{"formula": "gas-phase dissociative electron attachment e⁻ + MoMeCl3 → MoMeCl2⁻ + Cl", "xc": "CCSD(T)//ωB97X-D3(BJ)", "remark": "not checked against measurements", "reaction threshold energy from thermochemistry at 0 K [eV]": 1.58}
{"formula": "SiCl2F_ads → SiCl2_ads + F_ads on silicon-terminated CoSi2(111)", "xc": "harmonic transition-state theory on r²SCAN+rVV10//rev-vdW-DF2", "remark": "the same calculation in rev-vdW-DF2 missed its lab check on barriers", "log10 of the rate constant of the forward reaction in s⁻¹ at 200 °C": 6.6, "log10 of the rate constant of the forward reaction in s⁻¹ at 300 °C": 7.6, "log10 of the rate constant of the forward reaction in s⁻¹ at 400 °C": 8.4, "log10 of the site-normalized backward rate constant in s⁻¹ at unit coverages, 300 °C": 9.7}
{"formula": "pseudomorphic Fe/Au(100)", "xc": "r²SCAN+rVV10", "lattice misfit of the film to the substrate, relative to the film's own bcc (100) (positive = film under tensile strain) [%]": 1.6}
{"formula": "amorphous SiO2 of low density", "case": "reaction Si-O + H2O → Si-OH + H-O of one molecule with one Si-O bond, at one 1.63 Å bond picked as typical, with the attacked Si bonded to 4 O, and the leaving O to 2 Si at an angle of 127° to the bond", "xc": "transition-state theory on r²SCAN+rVV10", "remark": "not checked against measurements; the glass is a bond-switching model; no tunnelling or back reaction", "pre-exponential factor including the ZPE term at 900 °C (log10 of the value in s⁻¹)": 10.4}
{"formula": "β-silicon nitride", "case": "titanium at an interstitial site (Ti_i)", "xc": "DD-RSH-CAM", "remark": "a lower state may be missing; less sure for a partly filled d or f shell; the carriers may be the host's own; a charge may not be stable; this method missed its lab check", "(3+/2+) defect level above the top of the valence band [eV]": 0.36, "(3+/2+) defect level below the bottom of the conduction band [eV]": 6.53, "(0/4−) defect level above the top of the valence band [eV]": 6.32, "(0/4−) defect level below the bottom of the conduction band [eV]": 0.56}
{"formula": "gaseous MoHCl3(NCMe)2", "case": "NCMe: acetonitrile", "xc": "ωB97M(2)//PBE0-D3(BJ)", "ΔE(BS singlet − triplet) [kJ mol⁻¹]": 30.9}
{"formula": "pristine Mo(110) surface", "case": "reaction HfCl4 → HfCl3* + Cl* (dissociative adsorption), lateral cell area of 1.12 nm²", "xc": "transition-state theory on r²SCAN+rVV10", "remark": "this method missed its lab check on barriers", "base-10 logarithm of the rate constant (s⁻¹) at 100 °C, with the adsorbed state as the initial state": 11.6, "base-10 logarithm of the rate constant (s⁻¹) at 200 °C, with the adsorbed state as the initial state": 11.8, "base-10 logarithm of the rate constant (s⁻¹) at 300 °C, with the adsorbed state as the initial state": 11.8, "base-10 logarithm of the rate constant (s⁻¹) at 400 °C, with the adsorbed state as the initial state": 11.9}
{"formula": "a 4-atom Ti cluster on bare Si(100), with buckled dimers (p(2×2))", "case": "lowest form found, unreacted with the surface", "xc": "rev-vdW-DF2", "remark": "the same calculation in r2SCAN+rVV10 missed its lab check; may include a change of the surface itself; an atom lies within the surface; a much lower form may have been missed; rests on an intact structure that is metastable against reacting with the surface; the flat form isn't level", "binding energy of one atom to the rest of the adsorbed cluster, relative to an isolated adatom (positive if bound) [eV]": 0.50, "E_frag (2 + 2 atoms, fragments adsorbed) [eV]": 1.91}
{"formula": "single adatom of Mo on Ta(110) with one quarter of its top-layer sites taken by Cu", "xc": "transition-state theory on PBEsol with r²SCAN+rVV10's prefactor", "remark": "not checked against measurements; the added element's arrangement is assumed; the prefactor is assumed, and may be tenfold off", "exchange frequency per pathway with a surface atom at 25 °C [s⁻¹]": 1000, "exchange frequency per pathway with a surface atom at 100 °C [s⁻¹]": 93000, "exchange frequency per pathway with a surface atom at 250 °C [s⁻¹]": 1.6e+07, "exchange frequency per pathway with a surface atom at 400 °C [s⁻¹]": 2.7e+08}
{"formula": "amorphous InGaZnO4 generated with a cooling rate of 3 K/ps", "case": "In atom (neighbours O at 2.05, 2.13, 2.14, 2.17 and 2.41 Å; nearest metal Ga at 3.05 Å; 3.35 Å from the defect) at interstitial H (charge 0; as H on metal; nearest metals Zn at 1.8 Å, Ga at 2.7 Å, Zn at 2.8 Å, Ga at 3.1 Å and Ga at 3.2 Å)", "xc": "DFT (r2SCAN)", "remark": "a learned potential made the glass; this form is never the stable one in HSE06", "local s spin magnetization inside the PAW sphere [electrons]": -0.001, "spin-up minus spin-down p occupancy of the atom's PAW sphere [electrons]": -0.001, "net spin of d character in the atom's projector augmented-wave sphere [electrons]": 0.000}
{"formula": "CNMe adsorbed on hydroxylated α-Al2O3(0001), with 15.3 bridging OH per nm²", "case": "coverage 0.73 × 10¹⁴ cm⁻², molecular state", "xc": "r²SCAN+rVV10", "remark": "not checked against measurements", "Ead (negative values indicate attraction to the surface) [eV]": -0.41}
{"formula": "As2Se3 (arsenic triselenide)", "sg": "C2/m", "case": "substitutional molybdenum impurity at the arsenic site (Mo_As), at the 4i position with 6 Se nearest neighbours, average bond length 2.68 Å, under the growth conditions giving the lowest formation energy, Δμ(Mo) = -1.85 eV, Δμ(As) = 0 eV vs. the elemental references", "xc": "r²SCAN+rVV10 with HSE06 band edges", "remark": "not checked against measurements", "defect formation energy ΔHD,q (q = +1, EF = EV) [eV]": 0.66, "defect formation energy ΔHD,q (q = 0, EF = EV) [eV]": 1.05, "defect formation energy ΔHD,q (q = -1, EF = EV) [eV]": 2.18, "defect formation energy ΔHD,q (q = -2, EF = EV) [eV]": 3.24, "defect formation energy ΔHD,q (q = -4, EF = EV) [eV]": 5.04, "ΔHf (EF = E_VBM + Eg/2) [eV]": 1.05}
{"formula": "gas-phase dissociation FeCp → Fe + Cp", "xc": "CCSD(T)//ωB97X-D3(BJ)", "remark": "not checked against measurements; a ground state's spin is unsure", "bond dissociation energy D_0 [eV]": 2.72}
{"formula": "gas-phase reaction SnH3(SiH3) → SnH2 + SiH4", "xc": "transition-state theory on CCSD(T)//PBE0-D3(BJ)", "remark": "not checked against measurements", "log10 of the first-order rate coefficient at the high-pressure limit, in s⁻¹, at 200 °C": -2.2, "log10 of the first-order rate coefficient at the high-pressure limit, in s⁻¹, at 300 °C": 0.5, "log10 of the first-order rate coefficient at the high-pressure limit, in s⁻¹, at 400 °C": 2.4}
{"formula": "amorphous In-Ga-Zn oxide (In:Ga:Zn = 2:2:1)", "case": "O atom (bonded to 1 In and 2 Ga; 3.78 Å from the defect) at interstitial H (charge -1; as H on metal; nearest metals In at 2.0 Å, Ga at 2.1 Å, In at 2.2 Å, Ga at 2.6 Å and Ga at 3.0 Å)", "xc": "HSE06 on r²SCAN geometries", "remark": "such values missed their lab check; a learned potential made the glass; usually not the lowest form at this charge", "C_Q(¹⁷O) [MHz]": 4.74}
{"formula": "MoOBr3 on the Mo/Si-terminated (110) surface of tetragonal MoSi2", "xc": "detailed balance with unit sticking on r²SCAN+rVV10//rev-vdW-DF2", "remark": "the same calculation in rev-vdW-DF2 missed its lab check on binding energies", "log10(kd/s⁻¹) for desorption at 200 °C": -33.4, "log10(kd/s⁻¹) for desorption at 300 °C": -24.3, "log10(kd/s⁻¹) for desorption at 400 °C": -17.8}
{"formula": "the asymmetric 48° grain boundary (-1 1 0 2)/(-1 1 0 0) in hcp Ru", "xc": "DFT-PBEsol", "remark": "not checked against measurements", "interfacial energy of the grain boundary [J m⁻²]": 1.59}
{"formula": "the gas-phase oxidative addition Rh(CH2CHCH2)(CO)2 + Si2H6 → Rh(CH2CHCH2)(SiH3)2(CO)2", "xc": "ωB97X-D3(BJ)", "molar reaction entropy ΔrS at T = 298 K and p = 1 bar [J/(mol K)]": -175.2, "zero-point energy correction to the reaction enthalpy [kJ mol⁻¹]": 11.4}
{"formula": "amorphous Si3N4 with one added Rb atom", "case": "net charge +1, Fermi energy at midgap, cell average over ground-state sites", "xc": "HSE06 on r²SCAN geometries", "remark": "not checked against measurements; a learned potential made the glass; the guest binds to a flaw of the glass in some cells; the glass settled further in some cells", "E_sol vs. isolated Rb atom [eV]": -0.74}
{"formula": "gaseous GeCl3(NiPr2)", "case": "name: trichloro(diisopropylamino)germane", "xc": "binary-encounter-Bethe (BEB) theory on Hartree-Fock orbitals with an ωB97M-V threshold", "remark": "not checked against measurements", "rate coefficient for ionization by electron impact (Maxwell–Boltzmann distribution, k_BT_e = 2 eV) [m³/s]": 4.7e-16, "rate coefficient for ionization by electron impact (Maxwell–Boltzmann distribution, k_BT_e = 3 eV) [m³/s]": 4.2e-15, "rate coefficient for ionization by electron impact (Maxwell–Boltzmann distribution, k_BT_e = 5 eV) [m³/s]": 3.1e-14, "rate coefficient for ionization by electron impact (Maxwell–Boltzmann distribution, k_BT_e = 10 eV) [m³/s]": 1.8e-13}
{"formula": "ScOs2", "sg": "P63/mmc", "xc": "RPBE", "remark": "not checked against measurements", "ballistic conductance per unit area across the (0001) plane [×10¹⁵ S/m²]": 0.951, "ballistic conductance per unit area across the (10-10) plane [×10¹⁵ S/m²]": 0.470, "ballistic conductance per unit area across the (11-20) plane [×10¹⁵ S/m²]": 0.478, "ballistic conductance per unit area across the (10-11) plane [×10¹⁵ S/m²]": 0.669, "orientation-averaged ballistic conductance per unit area [×10¹⁵ S/m²]": 0.695}
{"formula": "HfO2 on Si(001)", "case": "O atom (bonded to 2 Si at 1.59 to 1.67 Å with an angle of 144°; 1.6 Å from the defect's centre; 0.2 Å into the Si from the interface) at a Si dangling bond (backed by two Si and one O) (charge +1; 1.1 Å into the Si from the interface) in a stack", "xc": "PBEsol ΔSCF on HSE06 geometries", "remark": "atoms' shifts narrowly missed their lab check; one small model of the interface", "O 1s core-level shift relative to the same atom in the defect-free structure [eV]": 0.48, "contribution of initial-state effects to the oxygen 1s XPS shift compared with the same atom without the defect [eV]": 0.76, "final-state component of the O 1s CLS vs. the same atom in the defect-free cell [eV]": -0.28}
{"formula": "amorphous In-Ga-Zn-O (In:Ga:Zn = 2:1:1)", "case": "O atom (bonded to 3 In; 3.15 Å from the defect) at an O vacancy (charge 0; the missing O was bonded to 3 In and 1 Zn; nearest metals Zn at 1.7 Å, In at 1.8 Å, In at 2.2 Å, In at 2.6 Å and Zn at 3.5 Å)", "xc": "LAK on r²SCAN geometries", "remark": "such values missed their lab check; a learned potential made the glass", "C_Q(¹⁷O) [MHz]": 4.78}
{"formula": "bare, unpassivated (100) MgO", "case": "C atom (in C5H7O2; bonded to O and 2 C; one of 2 alike) of reacted acetylacetone (enol) (split into C5H7O2 (on Mg) and H (on O)), 0.71 nm⁻² coverage", "xc": "r²SCAN ΔSCF on r²SCAN+rVV10 geometries", "remark": "not checked against measurements; other products may be lower; less sure, as electrons probably drifted into a level that the hole pulls down", "C 1s BE relative to C coordinated to O and 2 C in acetylacetone vapor (1.31, 1.38 and 1.49 Å from the adjacent heavy atoms) [eV]": -1.72, "final-state (screening) part of the C 1s shift (relative to C bonded to O and 2 C in gaseous Hacac, 1.31, 1.38 and 1.49 Å from its heavy neighbours) [eV]": -0.94}